Calculated properties

Crystal & Space group & Case & Functional & Remark & Result \\
\hline
reaction Ni(dmap)2* → Ni(CH3N(CH3)CH2C(CH3)O)(dmap)* + H* on Al/Ni-terminated NiAl(110) precovered with 1.2 dmap per nm² & - & 1.64 nm² cell, dmap: 1-dimethylamino-2-propoxide & harmonic transition-state theory on rev-vdW-DF2 & this method missed its lab check on clean surfaces' barriers; the layer has a lower arrangement that the search missed; the search may have missed a lower arrangement of the layer; may be too fast, as any rise to the separated fragments isn't counted & log10 of the forward rate constant in s⁻¹ (200 °C) 0.5; log10 of the forward rate constant in s⁻¹ (300 °C) 2.8; log10 of the forward rate constant in s⁻¹ (400 °C) 4.5 \\
gaseous Ir(OAc)3 & - & name: tris(acetato)iridium & G0W0@ωB97X-D3(BJ)//ωB97X-D3(BJ) & not checked against measurements & binding energy of occupied level 19 (counted from the highest, with levels of like energy grouped) 33.6 eV \\
single aluminum adatom at the B-type step edge, with its triangular microfacet, on zinc (0001) & - & - & transition-state theory on r²SCAN+rVV10 & this method missed its lab check on barriers; the adatom is metastable, as it's lower once it enters or rearranges the surface & rate per path of hopping along the step's foot (25 °C) 1.3e+09 s⁻¹; rate per path of hopping along the step's foot (100 °C) 6.5e+09 s⁻¹; rate per path of hopping along the step's foot (250 °C) 4.1e+10 s⁻¹; rate per path of hopping along the step's foot (400 °C) 1.1e+11 s⁻¹ \\
wurtzite AlN & P63mc & B on Al's site next to Zr on Al's site, charge -1, spin 1, about Cs symmetry, nucleus: N with 4 Al at 1.87 to 1.91 Å, 3.74 Å from the atom with the most spin, mean of 2 alike & r²SCAN on HSE06 geometries & sensitive to the k-mesh; in a test radical the isotropic part was over 25% off the all-electron value & isotropic ¹⁴N hyperfine coupling a 12.0 MHz; axial ¹⁴N hyperfine coupling b (A∥ = a + 2b) 0.81 MHz \\
SiH$_2$F$_2$ on the mixed silicon/titanium-terminated Ti$_5$Si$_3$ (0001) surface & - & - & rev-vdW-DF2 & this method missed its lab check; the program warned about an electronic state & adsorption energy (negative if bound) -2.35 eV; formation energy (against HF(g), SiH4(g) and H2(g)) -4.82 eV \\
bare Ni(111) & - & ordered monolayer of the phosphonic acid C11H25O4P (R-PO(OH)2 → RPO3H* + ½ H2, R = 11-hydroxyundecyl) & r²SCAN+rVV10 on rev-vdW-DF2 geometries & not checked against measurements; a small difference, which magnifies errors & reaction energy per added molecule (on going from 3.21 to 3.85 per nm², negative if favourable) -3.1 eV; reaction energy per added molecule (on going from 3.85 to 4.81 per nm², negative if favourable) -2.7 eV \\
a free-standing (101) film of 6 cation layers cut from anatase (I41/amd) TiO2 & - & 2×1 cell, bare, doped with 2 Al for Ti and 1 O vacancy per 39 Å² cell, dopants in the outermost cation layer & r²SCAN+rVV10 & not checked against measurements & mean effective coordination number of Al 4.4; mean bond length of Al 1.829 Å; mean Bader charge of Al 2.49 e; shortest distance from Al to Al 2.71 Å; shortest distance from Al to O vacancy 2.20 Å; mean change in the bond vectors far from the dopants 0.01 Å \\
gaseous SiOCl2 & - & name: dichlorooxosilicon & binary-encounter-Bethe (BEB) theory on G0W0 levels//ωB97X-D3(BJ) & not checked against measurements & total electron-impact ionization cross section at 100 eV 10.2 Å²; total electron-impact ionization cross section at 200 eV 8.11 Å²; total electron-impact ionization cross section at 500 eV 4.75 Å²; total electron-impact ionization cross section at 1000 eV 2.87 Å² \\
a-InGaZnO$_4$ functionalized with OH at 6.9 groups/nm² & - & Cl atom (in Cl2HOTi; bonded to Ti; one of 2 alike) of the adsorbed product of the step O-TiCl3* + H2O → O-TiCl2(OH)* + HCl (earlier: TiCl4 binds at O-H and loses Cl as HCl), coverage 0.86 per nm² & PBEsol ΔSCF on r²SCAN+rVV10 geometries & its lab check passed, but had no case like this; one small patch, and a learned potential made the glass; the surface is metastable, as it has a lower form; the product may have lower forms & core-level Cl 2p3/2 binding energy (from the vacuum level of the adsorbate-free surface, calibrated to one measured line) 203.43 eV \\
perovskite CaTiO3 with 4 Nd for Ca and 4 Al for Ti in 8 formula units & - & one quasi-random cell, stress-free, space group P1, pseudocubic axes a ≤ b ≤ c & DFT (LDA) & not checked against measurements; the perovskite cell's tilts and polarity may come from its cation order; includes local shifts around the defects & mean polar displacement of Ti along a 0.003 Å; mean polar displacement of Ti along b 0.024 Å; mean polar displacement of Ti along c 0.012 Å \\
the gas-phase dissociative electron attachment e⁻ + InMe2(iPr-amd) → InMe2 + iPr-amd⁻ & - & iPr-amd: N,N'-diisopropylacetamidinato & PBE0-D3(BJ)//ωB97X-D3(BJ) & not checked against measurements & thermochemical threshold energy at 0 K 1.83 eV \\
amorphous ternary oxide containing indium and gallium in a mole ratio of 1 to 1 & - & In atom (bonded to 5 O; to 6 O without the defect; 3.68 Å from the defect) at interstitial H (charge -1; as a hydroxyl; nearest metals In at 2.4 Å, Ga at 2.4 Å, Ga at 2.5 Å, Ga at 2.8 Å and Ga at 3.1 Å) & HSE06 on r²SCAN geometries & such values missed their lab check, which had only other elements; a learned potential made the glass; it may ionize in a larger cell; metals trap two of the electrons, and in HSE06 such forms are almost never as stable as charge +1 & quadrupole coupling C_Q of ¹¹⁵In -263 MHz \\